compound; symmetry; system; functional; remark; result
(11-20)-oriented InZn2Sr surface; R3m; 8.8-Å-thick slab; HSE; -; work function 3.50 eV
ordered Cs1.5K0.5TeCl4I2; P-4m2; -; WC; doubtful: the cell and its end members may not have kept one structure; energy of mixing from Cs2TeCl4I2 and K2TeCl4I2 in the I4/mmm structure 1.509 meV/atom
(100)-oriented Cd2OSe surface; Pnma; 12.0-Å-thick slab; r²SCAN; -; ionization potential 5.11 eV
TiTaMo2; P4mm; (110) surface, 6.7 Å film; r²SCAN; -; surface energy 2.68 J/m²
NiRu2Mo; P4/mmm; -; HSE; -; density of states within about 0.4 eV of the Fermi level 0.469 states/eV per atom
ordered W0.6Mo0.4Ge0.2Si1.8; Fmm2; neutral Va_W center (next to 10 Si), cell size N_atoms = 45; r²SCAN; -; "mean outward shift of the defect site's first shell of neighbours -0.041 Å; largest shift of a host atom 0.128 Å"
Pd2AsTe; -; (11-20)-oriented slab, thickness of about 8 Å, with substitution of the outermost Te by S; HSE; -; work function 5.15 eV
AlTi3CN MAX phase; P-3m1; neutral Va_N center, cell size N_atoms = 48; r²SCAN; -; "mean outward shift of the defect site's first shell of neighbours 0.058 Å; largest shift of a host atom 0.062 Å"
ordered SrGa1.5Al0.5; P-6m2; Si_Ga center (site 2 of 3), 1 in every 12 substituted; BEEF-vdW; doubtful: it includes the strain energy of another functional's geometry; substitution energy -0.13 eV
Ta2BSe2; R-3m; -; r2SCAN+D3(BJ); -; "lattice constant a 3.368 Å; lattice constant c 26.97 Å; density 9.975 g/cm³; mean distance to the nearest neighbour 2.417 Å; mean spacing of the layers 8.991 Å"
Ir3Pt2Ni; P-1; -; r2SCAN+rVV10; -; volume 13.9 Å³ per atom
Sc2S3; P-3m1; free-standing 2D crystal, 1L; HSE06+D3; -; "mean distance to the nearest neighbour 2.520 Å; height between the outermost atoms 5.837 Å; lattice constant a 3.716 Å"
AlPd8; -; (001)-oriented slab, thickness of about 8 Å, with substitution of the outermost Al by Ga; r²SCAN; -; density of states within about 0.2 eV of the Fermi level 1.159 states/eV per atom
Pd4ScAs2; P4_2/mnm; P_As center, 1 in every 8 substituted; r²SCAN; -; "lattice constant a 7.711 Å; lattice constant c 3.917 Å; mean distance from the doped site to its 6 nearest neighbours 2.341 Å; change in volume per atom -0.199 %"
MgTiAuAg; F-43m; -; MACE-MPA-0 (machine-learned potential); -; bulk modulus 95 GPa
(10-10)-oriented PtSc6Se2 surface; P-62m; 19.4-Å-thick slab; GGA-PBEsol; -; surface energy 0.86 J/m²
(110)-oriented InPdCa2 surface; P4/mmm; 7.4-Å-thick slab; DFT-LDA; doubtful: it includes the strain energy of another functional's geometry; surface energy 0.91 J/m²
Ba2Ca2PBiO; I4mm; -; DD-r2SCANH; -; "computed widest gap near the Fermi level 1.231 eV; computed gap between filled and empty levels 1.231 eV"
Pd2F5; P-1; neutral Va_Pd center (site 2 of 2), 28-atom simulation cell, F-rich chemical potentials; GGA-PBEsol; -; defect formation energy -3.28 eV
PdPtTe3Se; -; neutral Va_Te center (site 1 of 3) in a sheet, 24-atom cell, chemical potentials of the pure elements; vdW-DF-cx; doubtful: it includes the strain energy of another functional's geometry; defect formation energy 1.53 eV
(010)-oriented Ag2Te2S surface; C2/m; 4.2-Å-thick slab; HSE; -; computed band gap 0.30 eV
ScAlN2; P4/nmm; (110) surface, 10.8 Å film; optB88-vdW; -; electron affinity 3.13 eV
NiPt7; Fm-3m; neutral O_i center, 32-atom cell, chemical potentials of the pure elements; HSE; doubtful: it includes the strain energy of another functional's geometry; defect formation energy -0.39 eV
(10-10)-oriented Ir3ZrY2 surface; P6_3/mmc; 9.8-Å-thick slab; r2SCAN+SOC; -; density of states within about 0.2 eV of the Fermi level 0.648 states/eV per atom
ordered GaAs0.875Sb0.125; Pm; neutral As_Ga center (site 4 of 8), cell size N_atoms = 32; r²SCAN; -; "mean outward shift of the defect site's first shell of neighbours 0.141 Å; largest shift of a host atom 0.191 Å"
ordered RbSbS0.5Se1.5; P1; -; HSE; -; "computed widest gap near the Fermi level 2.221 eV; computed gap between filled and empty levels 2.221 eV"
L12 Pt3Cr; Pm-3m; In_Cr center, 1 in every 8 substituted; GGA-PBEsol; doubtful; net spin moment of the cell 18.18 μB
CN; Pnnm; As_C center, 1 in every 16 substituted; r²SCAN; -; "lattice constant a 3.964 Å; lattice constant b 5.617 Å; lattice constant c 2.395 Å; mean distance from the doped site to its 4 nearest neighbours 1.810 Å; change in volume per atom 8.364 %"
(100)-oriented AgScSe2 surface; P2_12_12_1; 9.9-Å-thick slab; HSE; -; electron affinity 3.95 eV
(11-20)-oriented SnPbK2As2 surface; P3m1; 10.5-Å-thick slab; HISS+SOC; -; computed band gap 0.93 eV
(100)-oriented NiBaO2 surface; Cmcm; 11.3-Å-thick slab; r2SCAN+rVV10; -; electron affinity 2.61 eV
FeMn3; -; (0001)-oriented slab, film thickness ca. 12 Å, {0001} surface in the underlying hexagonal setting; HISS; -; computed band gap 0.00 eV